We ran LDA on r2SCAN+rVV10 geometries on a freestanding ZrO$_{2}$ membrane with (111) faces and 6 cation layers, derived from the monoclinic P21/c polymorph (1 substitutional Sr (surface-layer Zr site) and 1 V_O per 49 Å² supercell, clean slab) (remark: the same calculation in r2SCAN+rVV10 missed its lab check) and found that its ΔE$_{seg}$ from the slab center, negative if favorable is -1.917 eV per Sr.